Computed values

formula  system  theory  remark  energy change of reaction from isolated reactants to adsorbed products [eV]
amorphous HfO2 surface bearing 6.7 OH groups per nm²  reaction [C2H3O2]* + Hf(NO3)4 → NO3* + [C2H3O2]Hf(NO3)3* at a full inhibitor layer of acetic acid (bound by AcOH + OH* → C2H3O2* + H2O; 6.7 per nm²), less one molecule per cell,, 1.19 nm² supercell  HSE06-D3(BJ)//r2SCAN+rVV10  not checked against measurements; one patch of a glass that a learned potential made  -0.43
Cu (100), bare  reaction [C4H9S]* + MoCl5 → Cl* + [C4H9S]MoCl4 at a full inhibitor layer of butanethiol (bound by BuSH → C4H9S* + ½ H2; 5.9 per nm²), 1.01 nm² supercell  optB88-vdW//r2SCAN+rVV10  not checked against measurements; includes a rearrangement of the surface; other bonds change too  -0.45